BEEF-vdW predicts that GaVO4 (P2/c, #13) has an effective mass of electrons of 1.43 mₑ. TASK predicts that ordered K0.5Na0.5CuTe0.5Se0.5 (P-3m1, #164) (superlattice with 2/2 periodicity) has an effective mass of electrons of 0.18 mₑ. r2SCAN meta-GGA predicts that wurtzite-derived Mg2PN3 has an effective mass of electrons of 0.40 mₑ. HSE06 hybrid DFT gives ordered SrSbO2Br0.5Cl0.5 (P-1, #2) (superlattice with 2/2 periodicity) an effective mass of electrons of 0.95 mₑ. GGA-PBEsol gives ZnSiAsP (P-4, #81) (superlattice with 2/2 periodicity) an effective mass of electrons of 0.40 mₑ. GGA-PBEsol predicts that Cu2AlGaTe4 (Pc) (2 + 2 superlattice) has an effective mass of electrons of 0.07 mₑ. GLLB-SC gives B4 MgS an effective mass of electrons of 0.31 mₑ. r2SCAN meta-GGA predicts that ordered Mg0.5Cd0.5S0.25Se0.75 (Cm, #8) has an effective mass of electrons of 0.17 mₑ. GGA-PBEsol gives Na2SrSeS (P-3m1) (2 + 2 superlattice) an effective mass of electrons of 0.24 mₑ. HSE06 hybrid DFT predicts that BaMgSbH (P4/nmm, #129) has an effective mass of electrons of 0.42 mₑ. HLE17 gives ordered Sn0.5Ge0.5S2 (I-4, #82) (superlattice with 1/1 periodicity) an effective mass of electrons of 0.66 mₑ. r2SCAN meta-GGA predicts that LiCuAl2Se2S2 (C2, #5) (superlattice with 1/1 periodicity) has an effective mass of electrons of 0.33 mₑ. r2SCAN meta-GGA predicts that AgAuAl2S4 (P3m1, #156) (superlattice with 2/2 periodicity) has an effective mass of electrons of 0.50 mₑ. GGA-PBEsol predicts that KAuCl4 (C2/c) (remark: doubtful) has an effective mass of electrons of 3.79 mₑ. r2SCAN meta-GGA predicts that ordered AlSb0.5As0.5 (Cmmm, #65) (superlattice with 1/1 periodicity) (remark: doubtful) has an effective mass of electrons of 0.21 mₑ. BEEF-vdW predicts that Ba2SrMgS4 (P2/m, #10) has an effective mass of electrons of 0.48 mₑ.